Calculated properties

Crystal & Space group & System & Method & Remark & Result \\
\hline
hexagonal AuSn & P6$_3$/mmc, #194 & decohesion between adjacent (0001) planes, structure type: NiAs, bulk layer spacing at the cut: 1.40 Å, terminations of the two faces: Sn/Au & DFT-r2SCAN & - & cohesive stress at a rigid separation of 1.4 Å 7.25 GPa; cohesive stress at a rigid separation of 1.9 Å 4.63 GPa; cohesive stress at a rigid separation of 2.6 Å 2.20 GPa; cohesive stress at a rigid separation of 3.6 Å 0.62 GPa \\
hexagonal Ru & P6$_3$/mmc, #194 & decohesion at a (0001) layer of nickel atoms substituting for ruthenium, nickel sheet concentration 3.95/nm², equivalent to 1 in every 4 primitive planar cells, neutral supercell, split at an interlayer distance of 2.13 Å & DFT-r2SCAN & - & cohesive stress at a rigid separation of 2.2 Å 7.17 GPa \\
TiB2 & P6/mmm & cleavage on the (0001) plane, AlB2-type structure, cut between atomic planes 1.61 Å apart, with Ti outermost on one side and B on the other & DFT-r2SCAN & r2SCAN probably overstates the clean faces' magnetism & cohesive stress at a rigid separation of 1.05 Å 47.5 GPa; cohesive stress at a rigid separation of 1.4 Å 37.0 GPa; cohesive stress at a rigid separation of 1.9 Å 18.8 GPa; cohesive stress at a rigid separation of 2.6 Å 5.69 GPa; cohesive stress at a rigid separation of 3.6 Å 1.54 GPa \\
hexagonal C & P6$_3$/mmc, #194 & decohesion between adjacent (11-20) planes, graphitic polymorph, split between adjacent atomic planes 1.23 Å apart in the bulk & r²SCAN+rVV10 & - & cohesive stress at a rigid separation of 1.05 Å 82.2 GPa; cohesive stress at a rigid separation of 1.4 Å 30.5 GPa; cohesive stress at a rigid separation of 1.9 Å 4.34 GPa; cohesive stress at a rigid separation of 2.6 Å 1.49 GPa; cohesive stress at a rigid separation of 3.6 Å 0.62 GPa \\
cubic Ir & Fm-3m, #225 & cleavage fracture along a (111) sheet of H_i defects, H areal density 31.27 nm⁻², i.e. 2 per 2D primitive cell, uncharged cell, interlayer spacing 2.22 Å at the cut & DFT-r2SCAN & the guests by themselves already part the crystal & cohesive stress at a rigid separation of 2.2 Å 0.20 GPa \\
tetragonal CuAu & P4/mmm, #123 & decohesion between adjacent (001) planes, CuAu-type (L1_0), complementary Cu and Au terminations, layers 1.79 Å apart before cleavage & DFT-r2SCAN & - & cohesive stress at a rigid separation of 1.4 Å 10.6 GPa; cohesive stress at a rigid separation of 1.9 Å 6.09 GPa; cohesive stress at a rigid separation of 2.6 Å 2.54 GPa; cohesive stress at a rigid separation of 3.6 Å 0.65 GPa \\
hexagonal Co & P6$_3$/mmc, #194 & cleavage fracture along a (0001) sheet of F_i defects, fluorine sheet concentration 4.78/nm², equivalent to 1 in every 4 primitive planar cells, neutral supercell, split at an interlayer distance of 1.98 Å & DFT-PBEsol & - & cohesive stress at a rigid separation of 2.2 Å 2.20 GPa \\
Rh & Fm-3m & cleavage through a sheet of Zn on Rh sites in the (111) plane, 4.0 Zn per nm² or 1 per 4 primitive cells of the plane, neutral cell, cut between atomic planes 2.19 Å apart & DFT-r2SCAN & r2SCAN probably overstates the clean faces' magnetism & cohesive stress at a rigid separation of 0.25 Å 27.6 GPa; cohesive stress at a rigid separation of 0.45 Å 32.7 GPa; cohesive stress at a rigid separation of 0.65 Å 30.9 GPa; cohesive stress at a rigid separation of 0.9 Å 25.5 GPa; cohesive stress at a rigid separation of 1.4 Å 14.4 GPa; cohesive stress at a rigid separation of 2.2 Å 4.78 GPa \\
LiTaO3 & R3c & cleavage on the (10-11) plane, LiNbO3-type structure, a corrugated cut whose sides interlock by 0.60 Å, with O outermost on both sides & DFT-r2SCAN & this cut was chosen for its relaxed work, and a flat one may break fewer bonds & cohesive stress at a rigid separation of 1.05 Å 30.8 GPa; cohesive stress at a rigid separation of 1.4 Å 23.5 GPa; cohesive stress at a rigid separation of 1.9 Å 14.2 GPa; cohesive stress at a rigid separation of 2.6 Å 6.04 GPa; cohesive stress at a rigid separation of 3.6 Å 1.64 GPa \\
hexagonal Si & P6$_3$/mmc, #194 & decohesion between adjacent (10-10) planes, hexagonal diamond, interplanar spacing at the cut 2.21 Å & DFT-r2SCAN & - & cohesive stress at a rigid separation of 0.15 Å 12.4 GPa; cohesive stress at a rigid separation of 0.3 Å 19.2 GPa; cohesive stress at a rigid separation of 0.45 Å 22.5 GPa; cohesive stress at a rigid separation of 0.6 Å 23.5 GPa; cohesive stress at a rigid separation of 0.8 Å 22.6 GPa; cohesive stress at a rigid separation of 1.05 Å 18.5 GPa \\
orthorhombic Cu$_3$Sn & Pmmn, #59 & decohesion between adjacent (001) planes, β-Cu3Ti-type (D0a, oP8), b shortest and a longest, cut between layers 1.51 Å apart, Sn on top of both surfaces & DFT-r2SCAN & - & cohesive stress at a rigid separation of 1.05 Å 9.11 GPa; cohesive stress at a rigid separation of 1.4 Å 6.40 GPa; cohesive stress at a rigid separation of 1.9 Å 4.08 GPa; cohesive stress at a rigid separation of 2.6 Å 1.70 GPa; cohesive stress at a rigid separation of 3.6 Å 0.57 GPa \\
Al2O3 & R-3c & cleavage on the (01-11) plane, corundum-type structure, a corrugated cut whose sides interlock by 0.44 Å, with O outermost on both sides & DFT-r2SCAN & this cut was chosen for its relaxed work, and a flat one may break fewer bonds & cohesive stress at a rigid separation of 1.4 Å 21.4 GPa; cohesive stress at a rigid separation of 1.9 Å 11.0 GPa; cohesive stress at a rigid separation of 2.6 Å 4.20 GPa; cohesive stress at a rigid separation of 3.6 Å 1.04 GPa \\
tetragonal SnO$_2$ & P4$_2$/mnm, #136 & decohesion between adjacent (100) planes, rutile form, two oxygen-terminated surfaces, layer spacing at the cut 0.53 Å before cleavage & DFT-r2SCAN & - & cohesive stress at a rigid separation of 0.15 Å 16.3 GPa; cohesive stress at a rigid separation of 0.3 Å 24.6 GPa; cohesive stress at a rigid separation of 0.45 Å 27.3 GPa; cohesive stress at a rigid separation of 0.49 Å 27.5 GPa; cohesive stress at a rigid separation of 0.6 Å 26.8 GPa; cohesive stress at a rigid separation of 0.8 Å 23.3 GPa \\
hexagonal ZrB$_2$ & P6/mmm, #191 & decohesion between adjacent (10-11) planes, AlB$_2$-type, cut at an interlayer spacing of 1.45 Å, symmetric B termination & DFT-r2SCAN & - & cohesive stress at a rigid separation of 0.15 Å 27.0 GPa; cohesive stress at a rigid separation of 0.3 Å 41.4 GPa; cohesive stress at a rigid separation of 0.45 Å 47.3 GPa; cohesive stress at a rigid separation of 0.53 Å 47.9 GPa; cohesive stress at a rigid separation of 0.6 Å 47.7 GPa; cohesive stress at a rigid separation of 0.8 Å 43.8 GPa \\
cubic AlSb & F-43m, #216 & decohesion between adjacent (110) planes, cleaved between atomic layers 2.18 Å apart, each surface terminated by both Al and Sb & DFT-r2SCAN & - & cohesive stress at a rigid separation of 0.15 Å 5.89 GPa; cohesive stress at a rigid separation of 0.3 Å 9.68 GPa; cohesive stress at a rigid separation of 0.45 Å 11.9 GPa; cohesive stress at a rigid separation of 0.6 Å 12.8 GPa; cohesive stress at a rigid separation of 0.7 Å 13.0 GPa; cohesive stress at a rigid separation of 0.8 Å 12.9 GPa \\